Simulation summary

[HSE] hexagonal lanthanum cobalt copper carbide (LaCo3CuC) [P6/mmm], N_C, 1 of 6 replaced: DOS near E_F (about ±0.4 eV) = 0.364 states/eV per atom